First-principles data

According to r2SCAN+SOC, the (10$\bar{1}$0) Ti$_2$InN MAX phase surface (7.9 Å film) has a WF of 3.72 eV.
According to AM05, the (11$\bar{2}$0) rhombohedral PdNiCu$_2$ surface (R$\bar{3}$m, no. 166) (3.9 Å film) has a WF of 4.31 eV.